Task: estimate the r2SCAN on r2SCAN+rVV10 geometries result for a surface O atom (bonded to Si, and to Mo of the adsorbate; 0.1 Å above the adsorbate-free surface's top heavy atom) beside reacted MoOCl4 (split into Cl3MoO (on O) and Cl (on Si)) on SiO2 (amorphous, 4.1 surface F per nm²) (θ = 0.69 nm⁻²) (remark: one small patch, and a learned potential made the glass; the surface is metastable, as it has a lower form; other products may be lower).
Answer: net Bader charge of the oxygen atom in the ground state -1.31 e and Bader atomic charge q(O) in the core-hole final state, hole charge counted -0.81 e